DFT results

## Mo2N in I4_1/amd, no. 141, interstitial Ge (Ge_i) diffusion
RPBE on r²SCAN geometries results
remark: not checked against measurements; the host's order may not be its lowest; the perfect host can distort, which makes this less sure; a lower, disordered structure isn't counted
in-plane migration barrier, (001) plane: 1.93 eV
migration energy for three-dimensional diffusion: 2.36 eV
dissolution energy of Ge at the rate-limiting saddle point (reference: bulk germanium): 5.70 eV

## amorphous 1:3:6 indium-gallium-zinc oxide, Zn atom (bonded to 4 O at 1.95 to 2.05 Å), defect-free, melt-quenched sample 7
HSE06 on r²SCAN geometries results
remark: such values missed their lab check; a learned potential made the glass
C_Q(⁶⁷Zn): 19.1 MHz

## near-interface V_O–H complex for HfO2/SiO2 on Si(001) in model 2, depth 0.8 Å into a-SiO2 above interface 1, the upper Si(001) face
HSE06 results
remark: one site in one model; the passivant doesn't stay bonded at the defect
net spin magnetic moment in charge state 0: 1 μB
shortest bond distance from the H atom, to a neighbouring Si, charge state 0: 1.486 Å
intrinsic atomic orbital charge, H atom, q = 0: -0.15 e
Hirshfeld spin population of the most spin-polarized atom, Si, charge state 0: 0.57 μB

## Zn7MgSe8 in F-43m, cubic, K dopant on a Zn site, an ordered alloy, on the 4b site with 4 Se neighbours at a mean 2.47 Å, with the pure elements as reservoirs
rev-vdW-DF2 with HSE06 band edges results
remark: not converged with the cell's size; not checked against measurements
midgap formation energy: 1.29 eV
energetically most favorable charge state, Fermi level halfway between VBM and CBM: -1 e

## low-cristobalite SiO2 (101) facet terminated by single silanols at 4.9/nm², B atom (in a molecule with no bond to the surface; bonded to 3 O) of intact adsorbed B(OMe)3, at a coverage of 0.61/nm²
HSE06 ΔSCF on r²SCAN+rVV10 geometries results
remark: not checked against measurements
core-level B 1s binding-energy shift (relative to B bonded to 3 O in gaseous B(OMe)3): 0.81 eV

## (0001) GaN capped with Al2O3, N atom (bonded to 3 Ga at 1.85 Å; 2.1 Å from the defect's centre; 3.5 Å into the GaN from the interface at the N face (000-1) of GaN) at a Ga vacancy (charge -2; spin moment 1 μB; 4.2 Å into the GaN from the interface at the N face (000-1) of GaN) in a stack
HSE06 results
remark: one small model of the interface; the glass has partly ordered
N IAO charge (ground state): -0.91 e

## monoclinic Ga2O3, defect pair of a N dopant on an O site and a Sn dopant on a Ga site (NO–SnGa), charge +1, spin 1/2, on the Ga site with 6 O at a mean 2.00 Å and the O site with 3 Ga at a mean 1.87 Å, about Cs symmetry, nucleus: O with 3 Ga at 1.84 to 1.97 Å, 2.91 Å from the atom with the most spin
HSE06 results
¹⁷O isotropic hyperfine coupling constant: -6.55 MHz
anisotropic ¹⁷O hyperfine coupling constant b (A∥ = a + 2b): -5.31 MHz
e²qQ/h for ¹⁷O: 5.97 MHz
electric field gradient asymmetry parameter: 0.03
Voronoi spin population of the atom: 0.029 electrons
site-projected net spin of s character (PAW sphere): 0.001 electrons

## lone Cr adatom at a square-microfaceted A step on Au(111)
PBEsol results
step-foot site energy referenced to the terrace: -0.861 eV

## amorphous In-Ga-O with In:Ga = 1:2, Ga atom (bonded to 4 O at 1.80 to 1.89 Å), defect-free, melt-quenched sample 4
r2SCAN results
remark: such values missed their lab check; a learned potential made the glass; the sign means little, as η is near 1
NQCC C_Q for Ga-71: 19.0 MHz
quadrupolar asymmetry parameter η_Q: 0.93

## polar orthorhombic (Pca21) HfO2 with Ho on 18.8% of the cation sites and compensating vacancies on 4.69% of the O sites, stress-free, one quasi-random Hf26Ho6O61 cell
HSE06 on r²SCAN+rVV10 geometries results
remark: not checked against measurements; the polar phase is strongly distorted; 4f levels left out
computed band gap (counting any defect levels): 5.54 eV

## amorphous In-Ga-O with In:Ga = 1:1, O atom (of those within 4 Å) whose 1s level changes most at an O vacancy (charge +2)
r²SCAN ΔSCF results
remark: not checked against measurements; a learned potential made the glass; some sites aren't minima in HSE06; some sites include a lasting rearrangement of the glass
site-to-site variation (1σ) in the O 1s core-level shift across 38 sites: 0.49 eV

## InAlP2 (P-4m2) with 1.56% Si substitution for P (3.4×10²⁰ cm⁻³), ordered alloy, periodically repeated neutral dopants, lattice constants fixed at the undoped r2SCAN values, no SOC
TASK on r²SCAN geometries results
remark: not checked against measurements
projection of the CBM state onto Si: 0.3 %
exchange splitting of the conduction band minimum (minority minus majority spin): 0.007 eV